DFT results

Sn(AsO4)F [Pnma]; r²SCAN; elastic tensor component C11 162 GPa; elastic tensor component C12 26.6 GPa; elastic tensor component C13 22.4 GPa; elastic tensor component C22 264 GPa; elastic tensor component C23 33.6 GPa; elastic tensor component C33 40.6 GPa
BaMg3Au2 [No. 191]; r²SCAN; elastic tensor component C11 73.5 GPa; elastic tensor component C12 33.7 GPa; elastic tensor component C13 40.6 GPa; elastic tensor component C33 83.8 GPa; elastic tensor component C44 27.9 GPa
PdUSe3 [No. 62]; r²SCAN; elastic tensor component C11 92.9 GPa; elastic tensor component C12 69.4 GPa; elastic tensor component C13 49.8 GPa; elastic tensor component C22 136 GPa; elastic tensor component C23 53.2 GPa; elastic tensor component C33 76.2 GPa
Zn2P4O12·8H2O [No. 2]; r²SCAN; elastic tensor component C44 14.2 GPa; elastic tensor component C55 21.1 GPa; elastic tensor component C66 20.2 GPa; elastic tensor component C14 -0.1 GPa; elastic tensor component C15 -5.4 GPa; elastic tensor component C16 -7.0 GPa
YbHg3 [No. 194]; r²SCAN; elastic tensor component C11 64.4 GPa; elastic tensor component C12 47.7 GPa; elastic tensor component C13 36.9 GPa; elastic tensor component C33 82.7 GPa; elastic tensor component C44 15.3 GPa
Zn2In3Ga4 [No. 2]; r²SCAN; elastic tensor component C24 -6.8 GPa; elastic tensor component C25 0.0 GPa; elastic tensor component C26 0.5 GPa; elastic tensor component C34 -2.6 GPa; elastic tensor component C35 0.1 GPa; elastic tensor component C36 0.0 GPa
KNbOCl4 [No. 5]; r2SCAN+rVV10; elastic tensor component C44 20.2 GPa; elastic tensor component C55 10.1 GPa; elastic tensor component C66 13.4 GPa; elastic tensor component C15 -2.4 GPa; elastic tensor component C25 -0.7 GPa; elastic tensor component C35 -2.7 GPa
HfGeTe [No. 129]; r²SCAN; elastic tensor component C11 174 GPa; elastic tensor component C12 40.8 GPa; elastic tensor component C13 14.2 GPa; elastic tensor component C33 24.7 GPa; elastic tensor component C44 18.7 GPa; elastic tensor component C66 71.5 GPa
Cs2UO2Cl4 [C2/m]; r2SCAN+rVV10; elastic tensor component C46 -2.4 GPa
ordered Cd0.5Zn0.5S [No. 156]; r²SCAN; elastic tensor component C11 95.1 GPa; elastic tensor component C12 50.9 GPa; elastic tensor component C13 45.6 GPa; elastic tensor component C33 127 GPa; elastic tensor component C44 19.6 GPa; elastic tensor component C14 0.4 GPa
(C4H10O2N)Cl·H2O [No. 1]; r2SCAN+rVV10; elastic tensor component C44 6.8 GPa; elastic tensor component C55 11.9 GPa; elastic tensor component C66 6.5 GPa; elastic tensor component C14 -1.5 GPa; elastic tensor component C15 -0.3 GPa; elastic tensor component C16 -3.7 GPa
CaAg2RhF8 [P2/m]; r²SCAN; elastic tensor component C46 2.4 GPa
Sr2YWO6 [C2/m]; r2SCAN+U; elastic tensor component C11 244 GPa; elastic tensor component C12 85.8 GPa; elastic tensor component C13 117 GPa; elastic tensor component C22 241 GPa; elastic tensor component C23 104 GPa; elastic tensor component C33 249 GPa
La3AgSn3 [C2/m]; r²SCAN; elastic tensor component C44 47.0 GPa; elastic tensor component C55 25.3 GPa; elastic tensor component C66 34.2 GPa; elastic tensor component C15 -2.6 GPa; elastic tensor component C25 3.6 GPa; elastic tensor component C35 2.0 GPa
SbBO4 [No. 141]; r²SCAN; elastic tensor component C11 468 GPa; elastic tensor component C12 16.6 GPa; elastic tensor component C13 171 GPa; elastic tensor component C33 614 GPa; elastic tensor component C44 143 GPa; elastic tensor component C66 68.6 GPa
Sr5FeMo4O15 [No. 1]; r2SCAN+U; elastic tensor component C44 94.6 GPa; elastic tensor component C55 83.9 GPa; elastic tensor component C66 97.4 GPa; elastic tensor component C14 -6.0 GPa; elastic tensor component C15 0.8 GPa; elastic tensor component C16 1.7 GPa